Simulation summary

Crystal & System & Functional & Remark & Reaction energy for chemisorption from the gas, with reaction at the surface (negative = exothermic) [eV] \\
\hline
atomic O adsorbed on α-cristobalite SiO2(101) with 4.9 single silanols per nm² & coverage 0.61 per nm², reacted: O2H (with OH from the surface, on Si) & ωB97M-V//r2SCAN+rVV10 & the same calculation in r2SCAN+rVV10 missed its lab check; other products may be lower & -1.76 \\
EtSH adsorbed on bare monoclinic HfO2(001) & coverage 0.95 per nm², reacted: split into C2H5S (on Hf) and H (on O), 1 S-H bond opened & r2SCAN+rVV10 & not checked against measurements; the surface is metastable, as it has a lower form; other products may be lower & -1.99 \\
CF3COOH on the Si(100)-(2×1):H surface, one H on every dimer atom & coverage 0.85 per nm², reacted: 1 of its O on 1 Si, 1 of its C on 1 Si, inserted into a surface bond, and in the surface 1 Si-Si bond opened & RPBE-D3//r2SCAN+rVV10 & not checked against measurements; other products may be lower & -0.56 \\